Simulation summary

Within r2SCAN+rVV10, cesium thallium indium bromide (CsTlIn$_2$Br$_8$) in I$\bar{4}$ is found to have an EFG tensor eigenvalue V$_{zz}$ for Cs of -0.21 ×10²¹ V/m², an asymmetry parameter of the electric field gradient at Cs of 0.00, a modulus of the cesium nuclear quadrupole coupling e²Qq/h of 0.017 MHz, a maximum cesium nuclear quadrupole resonance (NQR) frequency of 0.004 MHz, an EFG tensor eigenvalue V$_{zz}$ for Tl of 0.68 ×10²¹ V/m² and an asymmetry parameter of the electric field gradient at Tl of 0.00.

Within r2SCAN, Yb2W2C3 in C2/m is found to have an EFG tensor eigenvalue V$_{zz}$ for W of -15.5 ×10²¹ V/m² and an asymmetry parameter of the electric field gradient at W of 0.86.

Within r2SCAN, AgAlSbS$_4$ in Imma is found to have an EFG tensor eigenvalue V$_{zz}$ for Ag of 5.15 ×10²¹ V/m², an asymmetry parameter of the electric field gradient at Ag of 0.99, an EFG tensor eigenvalue V$_{zz}$ for Al of -0.24 ×10²¹ V/m², an asymmetry parameter of the electric field gradient at Al of 0.86, a modulus of the aluminum nuclear quadrupole coupling e²Qq/h of 0.834 MHz and a maximum aluminum nuclear quadrupole resonance (NQR) frequency of 0.226 MHz.

Within r2SCAN, strontium rhodium bismuth arsenide (Sr$_2$Rh$_4$BiAs$_3$) in P$\bar{4}$m2 is found to have an EFG tensor eigenvalue V$_{zz}$ for Sr of 2.15 ×10²¹ V/m², an asymmetry parameter of the electric field gradient at Sr of 0.27, a modulus of the strontium nuclear quadrupole coupling e²Qq/h of 15.9 MHz, a maximum strontium nuclear quadrupole resonance (NQR) frequency of 2.63 MHz, an EFG tensor eigenvalue V$_{zz}$ for Bi of -54.7 ×10²¹ V/m² and an asymmetry parameter of the electric field gradient at Bi of 0.00.

Within r2SCAN+rVV10, mercury gold telluride (HgAu$_2$Te$_2$) in C2/m is found to have an EFG tensor eigenvalue V$_{zz}$ for Te of 26.8 ×10²¹ V/m² and an asymmetry parameter of the electric field gradient at Te of 0.74.

Within r2SCAN, the Y-Cu-Al compound Y$_4$CuAl$_{12}$ in Im$\bar{3}$m is found to have an EFG tensor eigenvalue V$_{zz}$ for Y of 4.53 ×10²¹ V/m², an asymmetry parameter of the electric field gradient at Y of 0.00 and an EFG tensor eigenvalue V$_{zz}$ for Cu of 0.00 ×10²¹ V/m².

Within r2SCAN, the V-Pd-Pt compound VPd$_5$Pt$_4$ in C2/m is found to have an EFG tensor eigenvalue V$_{zz}$ for V of 3.51 ×10²¹ V/m², an asymmetry parameter of the electric field gradient at V of 0.29, a modulus of the vanadium nuclear quadrupole coupling e²Qq/h of 4.42 MHz and a maximum vanadium nuclear quadrupole resonance (NQR) frequency of 0.938 MHz.

Within r2SCAN, the Ca-Mg-Au-In compound CaMgAuIn in Cmc2$_1$ is found to have an EFG tensor eigenvalue V$_{zz}$ for Ca of 2.53 ×10²¹ V/m², an asymmetry parameter of the electric field gradient at Ca of 0.60, a modulus of the calcium nuclear quadrupole coupling e²Qq/h of 2.49 MHz, a maximum calcium nuclear quadrupole resonance (NQR) frequency of 0.514 MHz, an EFG tensor eigenvalue V$_{zz}$ for Mg of 0.90 ×10²¹ V/m² and an asymmetry parameter of the electric field gradient at Mg of 0.52.

Tl(NH$_3$)$_2$Br in C2/c was studied in r2SCAN+rVV10, where its EFG tensor eigenvalue V$_{zz}$ for Br equals 3.01 ×10²¹ V/m², its asymmetry parameter of the electric field gradient at Br equals 0.49, its modulus of the bromine nuclear quadrupole coupling e²Qq/h equals 22.4 MHz and its maximum bromine nuclear quadrupole resonance (NQR) frequency equals 11.7 MHz.

Ta4VRu3 in Pmmm was studied in r2SCAN, where its EFG tensor eigenvalue V$_{zz}$ for V equals -4.98 ×10²¹ V/m², its asymmetry parameter of the electric field gradient at V equals 0.18, its modulus of the vanadium nuclear quadrupole coupling e²Qq/h equals 6.27 MHz and its maximum vanadium nuclear quadrupole resonance (NQR) frequency equals 1.34 MHz.

Within r2SCAN, Mg3Zn in Cmcm is found to have an EFG tensor eigenvalue V$_{zz}$ for Zn of -3.46 ×10²¹ V/m², an asymmetry parameter of the electric field gradient at Zn of 0.76, a modulus of the zinc nuclear quadrupole coupling e²Qq/h of 10.2 MHz and a maximum zinc nuclear quadrupole resonance (NQR) frequency of 2.81 MHz.

Ba2ScO3F in I4mm was studied in r2SCAN, where its EFG tensor eigenvalue V$_{zz}$ for Sc equals 4.54 ×10²¹ V/m², its asymmetry parameter of the electric field gradient at Sc equals 0.00, its modulus of the scandium nuclear quadrupole coupling e²Qq/h equals 24.1 MHz, its maximum scandium nuclear quadrupole resonance (NQR) frequency equals 5.17 MHz, its EFG tensor eigenvalue V$_{zz}$ for F equals 0.24 ×10²¹ V/m² and its asymmetry parameter of the electric field gradient at F equals 0.00.

the Mo-Ga-Al compound MoGa$_{12}$Al$_6$ in R$\bar{3}$ was studied in r2SCAN, where its EFG tensor eigenvalue V$_{zz}$ for Mo equals 6.03 ×10²¹ V/m², its asymmetry parameter of the electric field gradient at Mo equals 0.00, its modulus of the molybdenum nuclear quadrupole coupling e²Qq/h equals 3.21 MHz, its maximum molybdenum nuclear quadrupole resonance (NQR) frequency equals 0.962 MHz, its EFG tensor eigenvalue V$_{zz}$ for Al equals -1.97 ×10²¹ V/m² and its asymmetry parameter of the electric field gradient at Al equals 0.09.

Within r2SCAN+rVV10, cesium rubidium potassium chloride (Cs$_3$Rb$_4$KCl$_8$) in R$\bar{3}$m is found to have an EFG tensor eigenvalue V$_{zz}$ for Cs of 2.61 ×10²¹ V/m², an asymmetry parameter of the electric field gradient at Cs of 0.14, a modulus of the cesium nuclear quadrupole coupling e²Qq/h of 0.216 MHz, a maximum cesium nuclear quadrupole resonance (NQR) frequency of 0.046 MHz, an EFG tensor eigenvalue V$_{zz}$ for K of -0.48 ×10²¹ V/m² and an asymmetry parameter of the electric field gradient at K of 0.00.

the Am-Pd-Zn compound Am$_2$Pd$_2$Zn in Immm was studied in r2SCAN, where its EFG tensor eigenvalue V$_{zz}$ for Pd equals -10.4 ×10²¹ V/m², its asymmetry parameter of the electric field gradient at Pd equals 0.96, its modulus of the palladium nuclear quadrupole coupling e²Qq/h equals 166 MHz, its maximum palladium nuclear quadrupole resonance (NQR) frequency equals 44.1 MHz, its EFG tensor eigenvalue V$_{zz}$ for Zn equals 6.61 ×10²¹ V/m² and its asymmetry parameter of the electric field gradient at Zn equals 0.94.

Within r2SCAN, the Mo-Fe-Al compound MoFe$_6$Al$_5$ in Cmmm is found to have an EFG tensor eigenvalue V$_{zz}$ for Mo of -0.70 ×10²¹ V/m², an asymmetry parameter of the electric field gradient at Mo of 0.34, a modulus of the molybdenum nuclear quadrupole coupling e²Qq/h of 0.371 MHz and a maximum molybdenum nuclear quadrupole resonance (NQR) frequency of 0.109 MHz.

Within r2SCAN+rVV10, Rb2Ag2USe4 in C2/m, #12 is found to have an EFG tensor eigenvalue V$_{zz}$ for Rb of -2.21 ×10²¹ V/m², an asymmetry parameter of the electric field gradient at Rb of 0.05, a modulus of the rubidium nuclear quadrupole coupling e²Qq/h of 7.12 MHz, a maximum rubidium nuclear quadrupole resonance (NQR) frequency of 3.56 MHz, an EFG tensor eigenvalue V$_{zz}$ for Ag of -1.09 ×10²¹ V/m² and an asymmetry parameter of the electric field gradient at Ag of 0.87.

Within r2SCAN, manganese aluminum germanide (Mn$_2$Al$_5$Ge$_5$) in Cmcm is found to have an EFG tensor eigenvalue V$_{zz}$ for Mn of -4.54 ×10²¹ V/m², an asymmetry parameter of the electric field gradient at Mn of 0.53, a modulus of the manganese nuclear quadrupole coupling e²Qq/h of 36.2 MHz and a maximum manganese nuclear quadrupole resonance (NQR) frequency of 10.3 MHz.

the Ca-Pd-Al-Sn compound Ca$_2$Pd$_5$Al$_2$Sn in P4/mbm was studied in r2SCAN, where its EFG tensor eigenvalue V$_{zz}$ for Ca equals -2.22 ×10²¹ V/m², its asymmetry parameter of the electric field gradient at Ca equals 0.46, its modulus of the calcium nuclear quadrupole coupling e²Qq/h equals 2.19 MHz, its maximum calcium nuclear quadrupole resonance (NQR) frequency equals 0.458 MHz, its EFG tensor eigenvalue V$_{zz}$ for Al equals -1.24 ×10²¹ V/m² and its asymmetry parameter of the electric field gradient at Al equals 0.21.

La$_2$CrSbO$_7$ in Imma was studied in r2SCAN+U, where its EFG tensor eigenvalue V$_{zz}$ for Cr equals -3.34 ×10²¹ V/m², its asymmetry parameter of the electric field gradient at Cr equals 0.53, its modulus of the chromium nuclear quadrupole coupling e²Qq/h equals 12.1 MHz, its maximum chromium nuclear quadrupole resonance (NQR) frequency equals 6.34 MHz, its EFG tensor eigenvalue V$_{zz}$ for Sb equals 11.6 ×10²¹ V/m² and its asymmetry parameter of the electric field gradient at Sb equals 0.19.

LiPTeO$_5$ in P$\bar{1}$ was studied in r2SCAN, where its EFG tensor eigenvalue V$_{zz}$ for Te equals -54.9 ×10²¹ V/m² and its asymmetry parameter of the electric field gradient at Te equals 0.22.

Within r2SCAN+U, zinc vanadium oxide (ZnVO$_3$) in P$\bar{1}$ is found to have an EFG tensor eigenvalue V$_{zz}$ for Zn of 5.37 ×10²¹ V/m², an asymmetry parameter of the electric field gradient at Zn of 0.48, a modulus of the zinc nuclear quadrupole coupling e²Qq/h of 15.8 MHz, a maximum zinc nuclear quadrupole resonance (NQR) frequency of 4.56 MHz, an EFG tensor eigenvalue V$_{zz}$ for V of 7.42 ×10²¹ V/m² and an asymmetry parameter of the electric field gradient at V of 0.29.

Within r2SCAN+U, copper zinc chromium oxide (Cu$_3$ZnCr$_4$O$_{12}$) in Im$\bar{3}$ is found to have an EFG tensor eigenvalue V$_{zz}$ for Cu of -10.9 ×10²¹ V/m², an asymmetry parameter of the electric field gradient at Cu of 0.25, a modulus of the copper nuclear quadrupole coupling e²Qq/h of 57.8 MHz, a maximum copper nuclear quadrupole resonance (NQR) frequency of 29.2 MHz, an EFG tensor eigenvalue V$_{zz}$ for Zn of 0.00 ×10²¹ V/m² and an EFG tensor eigenvalue V$_{zz}$ for Cr of 0.07 ×10²¹ V/m².

Sr$_2$Ag$_2$NiO$_2$Se$_2$ in I4/mmm was studied in r2SCAN, where its EFG tensor eigenvalue V$_{zz}$ for Ag equals -2.26 ×10²¹ V/m², its asymmetry parameter of the electric field gradient at Ag equals 0.03, its EFG tensor eigenvalue V$_{zz}$ for Sr equals 3.16 ×10²¹ V/m², its asymmetry parameter of the electric field gradient at Sr equals 0.00, its modulus of the strontium nuclear quadrupole coupling e²Qq/h equals 23.3 MHz and its maximum strontium nuclear quadrupole resonance (NQR) frequency equals 3.89 MHz.

PrGa2Al2 in I4/mmm was studied in r2SCAN, where its EFG tensor eigenvalue V$_{zz}$ for Ga equals 2.54 ×10²¹ V/m², its asymmetry parameter of the electric field gradient at Ga equals 0.00, its modulus of the gallium nuclear quadrupole coupling e²Qq/h equals 10.5 MHz, its maximum gallium nuclear quadrupole resonance (NQR) frequency equals 5.25 MHz, its EFG tensor eigenvalue V$_{zz}$ for Al equals -1.05 ×10²¹ V/m² and its asymmetry parameter of the electric field gradient at Al equals 0.00.

Cs3TaSe4 in Pnma was studied in r2SCAN+rVV10, where its EFG tensor eigenvalue V$_{zz}$ for Ta equals -2.95 ×10²¹ V/m², its asymmetry parameter of the electric field gradient at Ta equals 0.62, its modulus of the tantalum nuclear quadrupole coupling e²Qq/h equals 226 MHz and its maximum tantalum nuclear quadrupole resonance (NQR) frequency equals 46.6 MHz.

thallium cerium uranium oxide (Tl$_2$CeUO$_6$) in Fm$\bar{3}$m was studied in r2SCAN, where its EFG tensor eigenvalue V$_{zz}$ for Tl equals 0.00 ×10²¹ V/m², its EFG tensor eigenvalue V$_{zz}$ for Ce equals 0.00 ×10²¹ V/m², its EFG tensor eigenvalue V$_{zz}$ for U equals 0.00 ×10²¹ V/m², its EFG tensor eigenvalue V$_{zz}$ for O equals 1.31 ×10²¹ V/m², its asymmetry parameter of the electric field gradient at O equals 0.00 and its modulus of the oxygen nuclear quadrupole coupling e²Qq/h equals 0.812 MHz.

Mg$_2$(OH)$_3$Cl in Pnma was studied in r2SCAN, where its EFG tensor eigenvalue V$_{zz}$ for Cl equals 1.69 ×10²¹ V/m², its asymmetry parameter of the electric field gradient at Cl equals 0.33, its modulus of the chlorine nuclear quadrupole coupling e²Qq/h equals 3.33 MHz and its maximum chlorine nuclear quadrupole resonance (NQR) frequency equals 1.69 MHz.

Within r2SCAN, CuAl2S4 in Fd-3m is found to have an EFG tensor eigenvalue V$_{zz}$ for Cu of 0.00 ×10²¹ V/m², an EFG tensor eigenvalue V$_{zz}$ for Al of -0.13 ×10²¹ V/m², an asymmetry parameter of the electric field gradient at Al of 0.00, a modulus of the aluminum nuclear quadrupole coupling e²Qq/h of 0.461 MHz, a maximum aluminum nuclear quadrupole resonance (NQR) frequency of 0.138 MHz and an EFG tensor eigenvalue V$_{zz}$ for S of 2.27 ×10²¹ V/m².

Ca2Rh2As in Fdd2 was studied in r2SCAN, where its EFG tensor eigenvalue V$_{zz}$ for Ca equals -3.34 ×10²¹ V/m², its asymmetry parameter of the electric field gradient at Ca equals 0.95, its modulus of the calcium nuclear quadrupole coupling e²Qq/h equals 3.29 MHz, its maximum calcium nuclear quadrupole resonance (NQR) frequency equals 0.636 MHz, its EFG tensor eigenvalue V$_{zz}$ for Rh equals -10.0 ×10²¹ V/m² and its asymmetry parameter of the electric field gradient at Rh equals 0.59.

Cs$_2$RbTaPo$_4$ in I$\bar{4}$2m was studied in r2SCAN+rVV10, where its EFG tensor eigenvalue V$_{zz}$ for Po equals 9.15 ×10²¹ V/m² and its asymmetry parameter of the electric field gradient at Po equals 0.10.

Within r2SCAN+rVV10, C3H10Cl5Hg2N in P-1 is found to have an EFG tensor eigenvalue V$_{zz}$ for N of -1.53 ×10²¹ V/m², an asymmetry parameter of the electric field gradient at N of 0.11, a modulus of the nitrogen nuclear quadrupole coupling e²Qq/h of 0.758 MHz and a maximum nitrogen nuclear quadrupole resonance (NQR) frequency of 0.588 MHz.